Computed values

DFT (r2SCAN) gives Sc2Ir3Si5 (Ibam) a formation energy of -0.9 eV per atom. DFT (r2SCAN) gives monoclinic BaYF<sub>5</sub> (P2<sub>1</sub>/m) a formation energy of -4.3 eV per atom. r²SCAN+rVV10 gives monoclinic C<sub>4</sub>H<sub>4</sub>MnN<sub>8</sub>O<sub>2</sub> (P2<sub>1</sub>/c) a formation energy of 0.0 eV per atom. DFT (r2SCAN) predicts that monoclinic Sc<sub>2</sub>PdSn<sub>2</sub> (C2/m) has a formation energy of -0.7 eV per atom. DFT (r2SCAN) predicts that Ti4Pd5Zn (P4/mmm) has a formation energy of -0.6 eV per atom. r²SCAN+rVV10 predicts that CsSrCuI4 (P21/m) has a formation energy of -1.4 eV per atom. DFT (r2SCAN) gives monoclinic Ba<sub>2</sub>CdRuO<sub>6</sub> (C2/m) a formation energy of -2.0 eV per atom. DFT (r2SCAN) predicts that monoclinic Sr<sub>2</sub>CePaN<sub>4</sub> (P2/m) has a formation energy of -1.5 eV per atom. r²SCAN+U gives monoclinic Na<sub>2</sub>NiCoF<sub>6</sub> (P2<sub>1</sub>/c) a formation energy of -2.6 eV per atom. DFT (r2SCAN) gives La2PtZn3 (Pmm2) a formation energy of -0.7 eV per atom. r²SCAN+rVV10 predicts that orthorhombic CsLiY<sub>2</sub>Te<sub>4</sub> (Cmcm) has a formation energy of -1.6 eV per atom. r²SCAN+rVV10 predicts that rhombohedral BiCuS<sub>2</sub> (R-3m) has a formation energy of -0.2 eV per atom. In experiments on BiCuS2 (Pnma), the formation enthalpy is -138.2 kJ/mol (298 K, EMF).